Crystal; Symmetry; Case; Method; Remark; Result
C11H17NO3; P1; -1.5% uniaxial strain along [001]; rVV10; -; "strain energy per atom 0.064 meV atom⁻¹; uniaxial tensile stress (negative in compression) -0.259 GPa"
Pt3TiV4; Cmmm; -; LDA; -; N(E) within ~0.2 eV of EF 1.125 states/eV per atom
GeSi5; P-3m1; -; CHGNet 0.3.0 (machine-learned potential); without LO-TO splitting; highest phonon wavenumber at q = 0 (without LO–TO splitting) 401 cm^-1
AuBiIn2Sn; P3m1; under biaxial strain of +1.5% in the (0001) plane; r2SCAN+rVV10; -; N(E) within ~0.2 eV of EF 0.438 states/eV per atom
AlPo2Tl; I4/mcm; under biaxial strain of +1.5% in the (001) plane; HSE06; -; theoretical VBM–CBM gap 0.70 eV
BCu2Pd6; Fm-3m; -; PBEsol; -; B0 184 GPa
Ge6MoTi2; C222; under biaxial strain of +1% in the (001) plane; SevenNet-l3i5 (machine-learned potential); -; volume per atom 16.2 Å^3/atom
C10H12O8; P-1; external pressure of 3 GPa; HSE06+D3(BJ); -; theoretical minimum direct band gap 4.549 eV
GeMgN2; R-3m; uniaxially strained by +0.5% along [1-100]; HSE06; -; volume per atom 9.4 Å^3/atom
ReV; Imma; -; PBEsol; -; ΔHf -0.32 eV/atom
IrNiSi4; R-3m; uniaxially strained by +0.8% along [0001]; LAK; -; theoretical VBM–CBM gap 0.00 eV
Mn2Co3Ge; P-3m1; -; SCAN; -; volume per atom 11.4 Å^3/atom